DFT-LDA gives a 2D slab of monoclinic ordered W0.5Mo0.5S0.5Se1.5 (P21/m) (1 ML) (remark: doubtful) a VBM depth below vacuum of 5.78 eV.
r2SCAN+rVV10 predicts that a neutral Mn-on-Si antisite (5-fold site) in tetragonal LaYMn4Si4 (P4/mmm) (simulation box of 30 atoms) has a DOS within ~0.4 eV of EF of 0.637 states/eV per atom, a spin polarisation in the vicinity of the Fermi level of -25.48 %, a net μ_spin per cell of 31.27 μB and a maximum atom-resolved spin moment of 3.174 μB.
GGA-PBEsol gives Cd substituting for Al (next to 8 Al and 2 Ga) in AlGa (Amm2) (1 in 15) a DOS within ~0.4 eV of EF of 0.375 states/eV per atom.
WC predicts that Bi substituting for Se in chalcopyrite CuBSe2 (I-42d) (25% Bi) has a calculated width of the largest electronic gap close to EF of 0.560 eV and a calculated ε(lowest unoccupied) − ε(highest occupied) of 0.000 eV.
HSE06 hybrid DFT predicts that a neutral missing Sc atom (site 3 of 3) in monoclinic Sc2GeO5 (C2/c) (simulation box of 48 atoms) has an average outward relaxation of the first-neighbor shell around the defect of 0.150 Å and a greatest distance moved by any host atom of 0.480 Å.
HSE06 hybrid DFT predicts that a neutral Sn-on-Hg antisite in Cu2HgSnS2Se2 (C2) (32-atom cell) has a calculated width of the largest electronic gap close to EF of 0.447 eV and a calculated ε(lowest unoccupied) − ε(highest occupied) of 0.447 eV.
r2SCAN meta-GGA gives an As atom occupying a Sb lattice site in orthorhombic ordered Ga0.5Al0.5Sb (C222) (substitution level 1/16) (remark: doubtful: the cells may differ in a second way, such as a distortion that only some of them made, so their differences needn't come from the stated change) an a-axis length of 3.164 Å, a mean dopant–neighbour distance over the 6 closest atoms of 2.814 Å and a ΔV/V (per-atom volumes) of -1.280 %.
LDA+SOC predicts that Ag on a lattice site in bcc V (substitution level 1/54) (remark: doubtful) has a substitutional energy of 0.59 eV.
r2SCAN+rVV10 gives Cr substituting for V (14-fold site) in V8W (I4/mmm) (1 in 24) a substitutional energy of 0.16 eV.
HSE06 hybrid DFT predicts that a Be atom occupying a B lattice site in monoclinic K2LiBO3 (C2) (substitution level 1/4) has a calculated width of the largest electronic gap close to EF of 3.140 eV, a calculated ε(lowest unoccupied) − ε(highest occupied) of 2.140 eV, a net μ_spin per cell of 1 μB and a maximum atom-resolved spin moment of 0.490 μB.
PET-OMat-S (machine-learned potential) predicts that TaNb7Ru (Imm2) has a polycrystalline transverse sound velocity of 2.011 km s⁻¹ and a θD^el of 259.9 K.
GGA-PBEsol predicts that cubic MnRhCoZn (F-43m) has a V/N of 12.1 A^3/atom.